2H-molybdenum ditelluride, Ag on the Mo site by DFT-HSE06 (remark: this charge state isn't settled) → shortest Ag–Te separation, defect charge -2 2.65 angstrom, Ag off-site displacement, q = -2 0.69 angstrom, shortest Ag–Te separation, defect charge -4 2.64 angstrom, Ag off-site displacement, q = -4 0.63 angstrom